Computed values

## Se₃Sn₄Te (R3̄m), (0001) plane strained biaxially by +1.5%, remaining dimensions unchanged
r²SCAN results
frequency of the lowest Γ-point optical mode (negative values denote imaginary frequencies): -68.88 cm^-1

## NbSn2PtS8 (P2/m)
r²SCAN+D3(BJ) results
frequency of the lowest Γ-point optical mode (negative values denote imaginary frequencies): -48.77 cm^-1

## RbKMgH4 (I4mm), at 15 GPa
r²SCAN results
frequency of the lowest Γ-point optical mode (negative values denote imaginary frequencies): 116.9 cm^-1
average ε_∞: 3.316
directionally averaged long-wavelength refractive index: 1.821
extraordinary minus ordinary refractive index: -0.016

## AtBa₂O₆Rb (R3̄)
BEEF-vdW results
frequency of the lowest Γ-point optical mode (negative values denote imaginary frequencies): 66.21 cm^-1